First-principles data

With MACE-MPA-0+D3(BJ) (machine-learned potential), we obtain for monoclinic ordered ScOI0.25Br0.75 (Cm) an average volume per atom of 20.4 Å³/atom. With r²SCAN, we obtain for tetragonal Cu1 Pd1 Zn1 (I4mm) (in the PdAuZn lattice) a minimum optical phonon frequency ω_min at the Γ point (imaginary modes negative) of 106.4 cm^-1. Calculations on monoclinic S1 Se2 (C2) ((010) plane strained biaxially by +1%, remaining dimensions unchanged) with HSE06+D3 yield a calculated Eg (direct) of 2.742 eV. With BLYP, we obtain for AgGa3As2S2 (P-4m2) an average volume per atom of 24.5 Å³/atom.